[HSE06 on r2SCAN geometries] amorphous InGaZnO4 with a low mass density of 4.75 g cm⁻³, Ga atom (bonded to 4 O; 3.82 Å from the defect) at interstitial H (charge -1; as H on metal; nearest metals In at 1.7 Å, In at 3.0 Å, Ga at 3.2 Å, In at 3.3 Å and Zn at 3.6 Å) (remark: such values missed their lab check; a learned potential made the glass; usually not the lowest form at this charge): nuclear quadrupole coupling constant C_Q of ⁷¹Ga = 15.4 MHz